DFT results

monoclinic HfO₂, pair made of a La atom occupying a Hf lattice site and a Lu atom occupying a Hf lattice site, charge -1, spin 1/2, about C1 symmetry, nucleus: Hf with 7 O at 2.03 to 2.30 Å, 3.97 Å from the atom with the most spin | r2SCAN on HSE06 geometries (remark: this charge is never the stable one; the isotropic part lacks core polarization) | A_iso(¹⁷⁷Hf) 4.24 MHz | ¹⁷⁷Hf anisotropic hyperfine parameter b (A∥ = a + 2b) 3.12 MHz
α-cristobalite SiO2(101) with 4.9 single silanols per nm², reaction O-H* + B(NMe2)3 → O-B(NMe2)2* + HNMe2 (first ligand exchange), 1.63 nm² cell | HSE06-D3(BJ)//r2SCAN+rVV10 (remark: r2SCAN+rVV10 missed its lab check on barriers; a lower path may exist) | reaction barrier with respect to the adsorbed initial state 0.61 eV | E_TS relative to the separated reactants -0.20 eV | reverse energy barrier from the product state before desorption 0.49 eV | overall energy barrier including desorption (largest rise from any state to a subsequent one) 0.61 eV
HfZrO₄ (Pc), pair made of an Al atom occupying a Zr lattice site and a W atom occupying a Hf lattice site, polar orthorhombic phase, Hf and Zr in alternate (001) planes, charge +2, spin 1/2, about C1 symmetry, nucleus: W with 7 O at 1.83 to 2.20 Å, part of the defect, 3.27 Å from the atom with the most spin | DD-PBE0 on HSE06 geometries (remark: transition-metal guests' couplings missed their lab check; the PAW potential made test molecules' isotropic parts too large; the isotropic part lacks core polarization) | ¹⁸³W isotropic hyperfine coupling constant -1.59 MHz
wurtzite AlN (P63mc), Y on Al's site next to interstitial H, charge -1 | DFT-r2SCAN (remark: such values missed their lab check, which had only other elements) | initial-state Al 2p BE shift vs. the perfect crystal (avg. of 2 atoms, 2.3 Å from defect center) -0.71 eV | initial-state Al 2p BE shift vs. the perfect crystal (avg. of 2 atoms, 2.8 Å from defect center) -0.46 eV | Al 2p E_B(defective) − E_B(pristine) in the initial-state picture for an atom 3.2 Å from the defect centre -0.53 eV | Al 2p E_B(defective) − E_B(pristine) in the initial-state picture for an atom 3.5 Å from the defect centre -0.41 eV
Na interstitial in a-Zr₄₁Si₁₁N₄₈, seeded in the largest open-volume sites and relaxed, site-averaged | DFT-r2SCAN (remark: a learned potential made the glass) | net atomic charge of Na from Bader analysis, saddle point of the easiest hop 0.80 e | V_Bader(Na) at the lowest-barrier saddle point 8.0 Å3 | Na magnetic moment at the saddle point of the easiest hop 0 μ_B | Na nearest-neighbor distance in the transition state of the easiest hop 2.21 Å
bare tetragonal SrTiO3(001), TiO2-ended, ordered monolayer of the phosphonic acid C4H11O3P (R-PO(OH)2 → RPO3H* + H*, R = butyl, H* on a surface anion), 2.2 molecules/nm², 2 per cell | rev-vdW-DF2 (remark: this kind of calculation missed its lab check) | molecular layer thickness, taken as the vertical distance from the uncoated surface's top atom to the layer's top atom, H not counted 5.7 Å
gaseous Mo(acac)3, name: tris(acetylacetonato)molybdenum | r2SCAN-D4//ωB97X-D3(BJ) (remark: not checked against measurements) | VIE 6.08 eV | adiabatic ionization energy 5.49 eV | anion vertical detachment energy 0.98 eV
HBr adsorbed on Mo(321) precovered with 6.3 Br per nm², 1.11 nm² cell | rev-vdW-DF2 (remark: this method missed its lab check on clean surfaces; it binds differently on the clean surface) | change in adsorbate binding energy from the clean surface (positive = weakened, negative = strengthened) 0.39 eV
monoclinic ZrO₂ (P2₁/c), pair made of a Si atom occupying a Zr lattice site and an O self-interstitial, charge -2, at a 3-fold site of O, C1 symmetry, local vibrational mode: the 2nd highest of 3 | DFT-r2SCAN (remark: its lab check passed, but had no case like this) | isotopic shift Δν in the harmonic approximation (³⁰Si relative to ²⁸Si at the Si atom of the defect) -8.6 cm⁻¹
Si(001)–HfO₂ interface, O atom (bonded to 3 Hf at 2.03 to 2.16 Å; 4.6 Å from the defect's centre; 4.4 Å into the amorphous HfO2 from the interface) at a Si dangling bond (backed by three Si) with added O (charge -1; 0.1 Å into the amorphous HfO2 from the interface) in a stack | r2SCAN ΔSCF on HSE06 geometries (remark: atoms' shifts narrowly missed their lab check; one small model of the interface) | defect-induced shift in the O 1s binding energy of the same atom -0.47 eV
RhH(CO)₄* dissociation to Rh(CO)₄* + H* on NH/Rh(111) with 6.0 NH species/nm², lateral cell area: 1.01 nm² | optB88-vdW//rev-vdW-DF2 (remark: the same calculation in rev-vdW-DF2 missed its lab check on clean surfaces' barriers; the layer rearranges into a higher form than its reference, and a lower one may exist; the top lies below the separated reactants or products) | E_TS relative to the gas-phase reactant -2.91 eV
Ru (P6₃/mmc), W_Ru-C_i pair, periodic simulation cell of 96 sites | PBEsol on rescaled r2SCAN geometries (remark: not checked against measurements) | maximum binding energy among the configurations examined (attraction positive) 0.135 eV
SiC (F4̄3m), P_C substitutional defect at a 30° Shockley partial with Si core, Burgers vector 1/6⟨112⟩, line along ⟨110⟩, glide plane (111), core structure: glide set, with its core atoms paired along the line, one defect per 12.3 Å of line | DFT-r2SCAN | shortest bond length of P at the dislocation core in the +1 charge state 2.13 Å | Löwdin charge on P at the dislocation core in charge state +1 -0.13 e | separation between the most favourable binding site and the centre of the dislocation core in charge state +1 2.7 Å | excess Voronoi cell volume in the defect-free core at its preferred segregation site (charge state +1) 6.6 %
ZnTe, Sb atom occupying a Te lattice site, -1 charge state, 1 × 10²⁰ defects per cm³, excluding phonon scattering by free carriers | r2SCAN + T-matrix and Boltzmann transport (remark: this method missed its lab check on dopants that give free carriers; the defect's scattering is probably a little low; the change in the bonds probably reaches beyond the atoms calculated) | lattice thermal conductivity (T = 300 K, boundary mean free path Λ_b = 20 nm) 2.92 W/(m·K) | lattice thermal conductivity (T = 300 K, boundary mean free path Λ_b = 100 nm) 6.28 W/(m·K) | lattice thermal conductivity (T = 300 K, boundary mean free path Λ_b = 1000 nm) 12.3 W/(m·K)